Calculated properties

rhombohedral BaTiO3 [R3m], -3.6% uniaxial strain along [1-100] by DFT (LDA) -> calculated bandgap energy 2.4 eV; vs experiment: BaTiO3 (perovskite): band gap = 3.2 eV (approximate, undoped)
ScGaAl2N4 [Pm] by revTPSS -> calculated bandgap energy 3.0 eV
InGa2BN4 [Cm] by HSE06@PBE -> calculated bandgap energy 2.3 eV
Sn6SiO8 [P63mc] by hybrid DFT (HSE06) -> calculated bandgap energy 2.4 eV
Pd5GaAs [P4/mmm], +1% uniaxial strain along [110], other dimensions held by DFT (PBEsol) -> calculated bandgap energy 0.0 eV
WHfCSi [R3m], on the lattice of WTiCSi by r²SCAN+rVV10 -> calculated bandgap energy 0.0 eV
Pb2GaSbO6 [P4/mmm] by optB88-vdW -> calculated bandgap energy 0.5 eV
B2NAs [P-6m2], on the lattice of B2NP by r²SCAN+rVV10 (remark: doubtful: two programs disagree under rev-vdW-DF2) -> calculated bandgap energy 0.3 eV
PbTiO3 [Amm2] by hybrid DFT (HSE06) -> calculated bandgap energy 3.0 eV
tetragonal SiS2 [I-42d] by optB88-vdW -> calculated bandgap energy 3.1 eV
Sr2ZrRuO6 [I4/m], +2.4% uniaxial strain along [001] by optB88-vdW -> calculated bandgap energy 0.0 eV
LaTaO4 [P-4m2], on the lattice of LuTaO4 by HSE06@PBE -> calculated bandgap energy 3.3 eV
CrO3 [Ama2] by vdW-DF2 -> calculated bandgap energy 1.9 eV; vs experiment: band gap = 2.0 eV
Ge2ZrHfO6 [P4/mmm], on the lattice of Ge2ZrTiO6 by DFT (PBEsol) -> calculated bandgap energy 1.6 eV
Rb5PBr2 [P4/mmm] by DFT (PBEsol) -> calculated bandgap energy 0.6 eV
WMo2S4TeSe, sheet, +3% biaxial strain in its plane by PBE0@PBE -> calculated bandgap energy 2.4 eV